Simulation summary

compound	system	method	remark	result
amorphous HfO2 film surface with an areal OH density of 6.7/nm²	reaction O-H* + ZrCp(NMe2)3 → O-Zr(C5H5)(NMe2)2* + HNMe2 (ZrCp(NMe2)3 = (cyclopentadienyl)tris(dimethylamido)zirconium) at a full inhibitor layer of (dimethylamino)trimethylsilane (bound by SiMe3(NMe2) + H* → SiC3H9* + C2H7N; 2.5 per nm²), 1.19 nm² surface unit cell, gas-phase pressure of 10 Pa	transition-state theory on r2SCAN+rVV10	not checked against measurements; a surface atom is drawn up, over an unknown barrier; an unconfirmed saddle; one patch of a glass that a learned potential made; with estimated vibrations	Arrhenius activation energy of the reaction from the adsorbed state at 250 °C 2.05 eV; log10 of the prefactor of the reaction from the adsorbed state in s⁻¹ at 250 °C 9.7; log k (base 10, k in s⁻¹) for the surface reaction from the adsorbed state at 250 °C -10.0; log10(k_rev/s⁻¹) at 250 °C 4.7; log10 of the probability of reaction per gas-surface collision at 250 °C -22.6
W(110) (clean surface)	reaction MoO2(acac)2 → MoO(acac)2* + O* (MoO2(acac)2 = bis(acetylacetonato)dioxomolybdenum) at a full inhibitor layer of (dimethylamino)trimethylsilane (bound by SiMe3(NMe2) → SiC5H14N* + ½ H2; 2.0 per nm²), 1.48 nm² surface unit cell, gas-phase pressure of 10 Pa	transition-state theory on rev-vdW-DF2//r2SCAN+rVV10	not checked against measurements; the inhibitors move aside, over an unknown barrier; with estimated vibrations	Arrhenius activation energy of the reaction from the adsorbed state at 250 °C 0.90 eV; log k (base 10, k in s⁻¹) for the surface reaction from the adsorbed state at 250 °C 4.8; log10(k_rev/s⁻¹) at 250 °C -0.2; log10 of the probability of reaction per gas-surface collision at 250 °C 0.0
Si(100)-(2×1), with one H on each dimer atom, carrying the product of Si-H* + Ru(C6H6)(chd) → Si-Ru(C6H6)(chd·H)*	reaction Ru(C6H6)(chd·H)* + H2 → Ru(chd·H)(H2)* + C6H6 (with the co-reactant's H-H bond parted), 1.18 nm² surface unit cell, gas-phase pressure of 10 Pa	transition-state theory on rev-vdW-DF2//r2SCAN+rVV10	not checked against measurements; a higher saddle may lie on the way; a lower path may exist; with estimated vibrations	Arrhenius activation energy of the reaction from the adsorbed state at 250 °C 0.93 eV; log k (base 10, k in s⁻¹) for the surface reaction from the adsorbed state at 250 °C 2.4; log10 of the probability of reaction per gas-surface collision at 250 °C -10.0
Ru(0001) (clean surface)	reaction HfCp(NMe2)3 → C11H22HfN3* + H* (by C-H scission; HfCp(NMe2)3 = (cyclopentadienyl)tris(dimethylamido)hafnium) at a full inhibitor layer of (dimethylamino)trimethylsilane (bound by SiMe3(NMe2) → SiC5H14N* + ½ H2; 1.9 per nm²), 1.57 nm² surface unit cell, gas-phase pressure of 10 Pa	transition-state theory on rev-vdW-DF2//r2SCAN+rVV10	not checked against measurements; an unconfirmed saddle; the inhibitors move aside, over an unknown barrier; with estimated vibrations	Arrhenius activation energy of the reaction from the adsorbed state at 250 °C 1.07 eV; log k (base 10, k in s⁻¹) for the surface reaction from the adsorbed state at 250 °C -1.9
a-SiO2 in the dried state (surface concentration of free OH: 1.4/nm²) with Si sites that are strained and exposed	reaction Ru(EtCp)2 → RuC14H17* + H* (Ru(EtCp)2 = bis(ethylcyclopentadienyl)ruthenium) at a full inhibitor layer of butanethiol (bound by BuSH → C4H9S* + H*; 0.7 per nm²), 1.45 nm² surface unit cell, gas-phase pressure of 10 Pa	transition-state theory on optB88-vdW//r2SCAN+rVV10	not checked against measurements; from a constrained structure, not a true saddle; one patch of a glass that a learned potential made; the slab has a lower form; with estimated vibrations	Arrhenius activation energy of the reaction from the adsorbed state at 250 °C 2.03 eV; log k (base 10, k in s⁻¹) for the surface reaction from the adsorbed state at 250 °C -8.5; log10(k_rev/s⁻¹) at 250 °C 3.7; lg(r_f / s⁻¹) per site, reverse reaction excluded, T = 250 °C -12.7
Cu(111) (clean surface)	reaction [C7H5O2]* + HfCl4 → Cl* + [C7H5O2]HfCl3* at a full inhibitor layer of benzoic acid (bound by PhCOOH → C7H5O2* + ½ H2; 5.4 per nm²), less one molecule per cell,, 1.48 nm² surface unit cell, gas-phase pressure of 10 Pa	transition-state theory on r2SCAN+rVV10	not checked against measurements; from a constrained structure, not a true saddle; the top may be a constrained point on the way into the layer; with estimated vibrations	Arrhenius activation energy of the reaction from the adsorbed state at 250 °C 1.01 eV; log10 of the prefactor of the reaction from the adsorbed state in s⁻¹ at 250 °C 13.1; log k (base 10, k in s⁻¹) for the surface reaction from the adsorbed state at 250 °C 3.4; log10(k_rev/s⁻¹) at 250 °C -6.6; log10 of the probability of reaction per gas-surface collision at 250 °C -10.6
TiN(111), with a full layer of O in the places of the next N, and H on one O in three, carrying the product of O-H* + Ru(acac)2(CO)2 → O-Ru(acac)(CO)2* + Hacac	reaction Ru(acac)(CO)2* + H2 → RuH(CO)2* + Hacac, 1.62 nm² cell, gas at 10 Pa	transition-state theory on optB88-vdW//r2SCAN+rVV10	not checked against measurements; the precursor's own reaction is doubtful	Arrhenius activation energy of the reaction from the adsorbed state at 250 °C 1.12 eV; log k (base 10, k in s⁻¹) for the surface reaction from the adsorbed state at 250 °C -0.6; log10(k_rev/s⁻¹) at 250 °C 9.4; log10 of the probability of reaction per gas-surface collision at 250 °C -13.4
amorphous Ta2O5 slab with a surface OH density of 4.7 nm⁻² after a single ligand exchange between (NtBu)2(NMe2)2Mo and O-H* giving O-Mo(NtBu)2(NMe2)* and Me2NH	reaction Mo(NtBu)2(NMe2)* + H2 → MoH(NtBu)2* + HNMe2, 1.27 nm² surface unit cell, gas-phase pressure of 10 Pa	transition-state theory on rev-vdW-DF2//r2SCAN+rVV10	not checked against measurements; one patch of a glass that a learned potential made; the reference surface relaxed to a lower form; the slab has a lower form	Arrhenius activation energy of the reaction from the adsorbed state at 250 °C 1.10 eV; log k (base 10, k in s⁻¹) for the surface reaction from the adsorbed state at 250 °C -0.5; log10(k_rev/s⁻¹) at 250 °C 1.6; Arrhenius activation energy of the gaseous product's desorption step, 250 °C 1.03 eV; log10 of the desorption rate constant of the gaseous product in s⁻¹ at 250 °C 7.6; log10 of the probability of reaction per gas-surface collision at 250 °C -13.6